orthorhombic Li7Cu (Pmmm) | MS-PBEl (remark: doubtful: it includes the strain energy of another functional's geometry) | enthalpy of formation 0.0 eV atom⁻¹
trigonal PdTeSe (P-3m1) | r2SCAN+D3(BJ) | enthalpy of formation -0.3 eV atom⁻¹
Ir2Pd2CoNi3Si4 (Pmm2) | BEEF-vdW (remark: doubtful: it includes the strain energy of another functional's geometry) | enthalpy of formation -0.5 eV atom⁻¹
trigonal SnZn2SeTe2 (P3m1) | r²SCAN | enthalpy of formation -0.4 eV atom⁻¹
tetragonal Ti4IrAu (P4/mmm) | r²SCAN | enthalpy of formation -0.6 eV atom⁻¹
orthorhombic Cd3HgSe2Te2 (Amm2) | PBEsol | enthalpy of formation -0.4 eV atom⁻¹
W6Ru7 (R-3m) | r²SCAN | enthalpy of formation 0.2 eV atom⁻¹
monoclinic Sr2GeTe4 (P2_1/m) | r²SCAN | enthalpy of formation -1.1 eV atom⁻¹
triclinic C14H26NiO6 (P-1) | HSE06 (remark: doubtful: it includes the strain energy of another functional's geometry) | enthalpy of formation -0.4 eV atom⁻¹
TiRu2Ni (P4/mmm) | LAK | enthalpy of formation -0.3 eV atom⁻¹
orthorhombic CdSiAs2 (Ama2) | r²SCAN | enthalpy of formation -0.1 eV atom⁻¹; vs experimental value: CdSiAs2 (I-42d): formation enthalpy = -74.5 kJ/mol
PbCa2CuSi2O8 (P-3m1) | revTPSS | enthalpy of formation -2.3 eV atom⁻¹
Pt2FeCo (Imm2) | SOGGA (remark: doubtful: it includes the strain energy of another functional's geometry) | enthalpy of formation 0.0 eV atom⁻¹
orthorhombic MgIr2Si2 (Pmmn) | rev-vdW-DF2 (remark: doubtful: it includes the strain energy of another functional's geometry) | enthalpy of formation -0.4 eV atom⁻¹
tetragonal PtNiCu3Al5 (P4mm) | MS-B86bl (remark: doubtful: it includes the strain energy of another functional's geometry) | enthalpy of formation -0.5 eV atom⁻¹
Ta2Nb2Ir5 (Immm) | PET-OMat-S (machine-learned potential) | enthalpy of formation -0.5 eV atom⁻¹
monoclinic TiWPd2Si2 (P2_1/m) | LAK (remark: doubtful: it includes the strain energy of another functional's geometry) | enthalpy of formation -0.4 eV atom⁻¹
Ti3V3CN5 (P3m1) | r²SCAN | enthalpy of formation -1.5 eV atom⁻¹
YZnPTe (R-3m) | LDA (remark: doubtful: it includes the strain energy of another functional's geometry) | enthalpy of formation -0.9 eV atom⁻¹
monoclinic SrCaAg2O4 (C2/m) | r²SCAN | enthalpy of formation -1.7 eV atom⁻¹
Cu5Pd (P4/mmm) | PET-OMat-S (machine-learned potential) | enthalpy of formation 0.0 eV atom⁻¹
orthorhombic Mo2IrAg2Pt3 (Pmm2) | optB86b-vdW (remark: doubtful: it includes the strain energy of another functional's geometry) | enthalpy of formation 0.0 eV atom⁻¹
tetragonal TiIr2Al5 (I4/mmm) | r²SCAN | enthalpy of formation -0.7 eV atom⁻¹
monoclinic FeAu2Ag6 (C2/m) | MACE-MPA-0 (machine-learned potential) | enthalpy of formation 0.1 eV atom⁻¹
Ge2Si7C (Imm2) | PBEsol | enthalpy of formation 0.2 eV atom⁻¹
monoclinic Sb2O5 (C2/c) | TM | enthalpy of formation -1.5 eV atom⁻¹; vs experimental value: formation enthalpy = -971.9 kJ/mol, or -1.439 eV/atom (298 K)
Sc6Bi2SbSe3 (C2/m) | r2SCAN+SOC (remark: doubtful: it includes the strain energy of another functional's geometry) | enthalpy of formation -1.4 eV atom⁻¹
Cd5ZnSe3Te3 (P3m1) | PBEsol | enthalpy of formation -0.5 eV atom⁻¹
TiCuB (Cmcm) | RPA@r2SCAN | enthalpy of formation -0.6 eV atom⁻¹
rhombohedral MgHf2Pt4Zn (R-3m) | r2SCAN+SOC | enthalpy of formation -1.0 eV atom⁻¹
Mo4SeTe7 (P3m1) | r2SCAN+rVV10 | enthalpy of formation -0.3 eV atom⁻¹
tetragonal K2NaZrOF5 (I4mm) | SevenNet-l3i5 (machine-learned potential) | enthalpy of formation -3.1 eV atom⁻¹